1. TlSbTeO6 (P312), +2% biaxial strain in the (0001) plane: PBEsol static relative permittivity 11.5